Simulation summary

| Formula | Symmetry | System | Functional | Remark | Result |
|---|---|---|---|---|---|
| WO$_3$ | P2$_1$/c, #14 | Ga atom occupying a W lattice site | DD-RSH-CAM | - | ε(+/2+) − E$_v$ 1.97 eV; E$_c$ − ε(+/2+) 1.90 eV; ε(0/+) − E$_v$ 2.23 eV; E$_c$ − ε(0/+) 1.64 eV |
| a-InGaZnO (In:Ga:Zn = 4:2:3) | - | Ga atom (bonded to 5 O; 3.75 Å from the defect) at an O vacancy holding one H (charge -1; as H on metal; the missing O was bonded to 3 In and 1 Zn; nearest metals In at 1.9 Å, In at 2.2 Å, In at 2.2 Å, In at 2.4 Å and Zn at 2.9 Å) | r2SCAN | not checked against measurements; a learned potential made the glass; it may ionize in a larger cell; metals trap two of the electrons, and in HSE06 such forms are almost never as stable as charge +1; without the cell's charged background, about 0.2 eV higher per unit of positive charge; with the core hole its sign may differ | initial-state gallium 1s core-electron binding energy minus its mean value in the film without defects -0.27 eV; Ga 1s binding energy shift in the initial-state approximation, relative to the same atom without the defect -0.07 eV |
| fluorinated (0001)-oriented alpha-phase Al$_2$O$_3$, fluorine areal density 10.2×10¹⁴ cm⁻² | - | reaction Al(OCH3)2* + F* + CH3OH(g) → Al(OCH3)3* + HF(g) at a top Al atom (originally bonded to 3 F and 3 O), for a reconstructed variant of the surface, lateral cell area 1.37 nm² | rev-vdW-DF2//r²SCAN+rVV10 | not checked against measurements; the starting site has a lower form; the surface has many rebuilt forms, and lower ones may exist | reaction energy for uptake of the ligand 0.07 eV |
| hydroxylated m-ZrO$_2$($\bar{1}$11) surface (4.5 bridging OH/nm²) | - | reaction O-H* + MoO2Cl2 → O-MoO2Cl* + HCl at a full inhibitor layer of butanethiol (bound by BuSH + OH* → C4H9S* + H2O; 3.0 per nm²), less one molecule per cell,, A = 1.33 nm², P = 10 Pa | transition-state theory on rev-vdW-DF2//r²SCAN+rVV10 | not checked against measurements; from a constrained structure, not a true saddle; the products lie above the transition state; the separated products may be too high; with estimated vibrations | log10 of the site-normalised net rate (s⁻¹) at 250 °C, parallel reactions not considered 0.9; log10 of the site-normalised net rate (s⁻¹) at 400 °C, parallel reactions not considered 3.3; log10 of the site-normalised net rate (s⁻¹) at 550 °C, parallel reactions not considered 2.7 |
| HF$_2$⁻-mediated Si–O bond breaking with NH$_4$⁺ participation in the SiO$_2$ model compound Si(OSiH$_3$)$_2$(OH)-OSiH$_3$ in water | - | reactants plus 3 explicit H2O, preformed etchant complex conc. 1 M, associative mechanism | PBE0-D3(BJ)/SMD//B3LYP-D4 | this method missed its lab check | ΔG of the product complex vs. separated reactants (25 °C) 20.8 kJ/mol |
| the aqueous cleavage of the Hf-O bond of Hf(OH)3-OHf(OH)3 (a cluster model of HfO2) by HF2⁻ | - | 3 further explicit waters, etchant at 1 mol/L, an alternative to the lowest path found, a path on which the metal first binds the new group | LC-ωPBE-D3(BJ)/SMD//B3LYP-D4 | this method missed its lab check; the metal has fewer neighbors than in many solids, so may react far more easily than its film; the metal may hold too few waters; ωB97M-V's barriers on metals are below measured ones; forms with a further bridge, which can be much lower, were left out | overall free-energy barrier ΔG‡ (25 °C, largest climb from the reactants or any earlier minimum) 51.2 kJ/mol |
| gaseous SnCl3Br | - | name: bromotrichlorotin | ωB97M-V//ωB97X-D3(BJ) | - | energy change on structural relaxation of the cation after vertical ionization -0.66 eV; change in anion energy upon geometry optimization from the neutral structure -1.13 eV |
| gaseous SiCl(OSiH3) | - | name: chloro(siloxo)silicon | ωB97M-V//ωB97X-D3(BJ) | - | multiplicity of the most stable spin state 1 |
| gas-phase reaction Si(nBu)(NMe2)3 → Si(NMe2)3 + nBu | - | - | PBE0-D3(BJ) | - | initial-state Si-C bond length for the ligand that is lost 1.875 Å; sum of Wiberg-Mayer bond orders to the leaving ligand 0.82; relaxed stretching force constant of the bond being broken 278 N/m; sum of Bader atomic charges over the leaving ligand in the reactant -0.71 e; ΔE$_{elec}$ for dissociation into unrelaxed fragments 415 kJ/mol |
| methylated a-SiO$_2$ (SiOCH model) with 2.8 Si-CH$_3$ and 1.4 OH per nm² | - | SiH3Cl adsorbed, 1.45 nm² surface unit cell | transition-state theory on HSE06-D3(BJ)//r²SCAN+rVV10 | not checked against measurements; one patch of a glass that a learned potential made; the slab may have a lower form | E$_a$(molecular desorption, 250 °C) in the Arrhenius rate law 0.43 eV; log10 of the molecular desorption rate constant in s⁻¹ at 150 °C 10.1; log10 of the molecular desorption rate constant in s⁻¹ at 250 °C 11.1; log10 of the molecular desorption rate constant in s⁻¹ at 350 °C 11.7; log10 of the molecular desorption rate constant in s⁻¹ at 450 °C 12.2 |
| c-BN | - | Ti atom occupying a B lattice site | G0W0@r²SCAN + r²SCAN relaxation energies | less sure for a partly filled d or f shell; the host's gap may be too narrow; not converged with the cell's size; not checked against measurements | ε(0/+) − E$_v$ 3.82 eV |
| orthorhombic antipolar HfO$_2$ (space group No. 61, Pbca) containing aluminum on 3.12% and niobium on 3.12% of its cation sites | - | σ = 0, single SQS configuration, Hf$_{30}$AlNbO$_{64}$ | LDA | not checked against measurements | smallest pseudocubic lattice constant 4.937 Å; intermediate pseudocubic lattice parameter 4.989 Å; longest edge of the pseudocubic cell 5.159 Å |